Task: estimate the DFT (PBEsol) result for a Ga_Ge center in ordered ZnSn0.5Ge0.5O3 [R3] (1 in 4).
Answer: lattice parameter along the a axis 5.160 Å, c lattice constant 13.67 Å, average bond length at the dopant site (6 nearest neighbors) 1.992 Å and ΔV/V (per-atom volumes) 0.646 %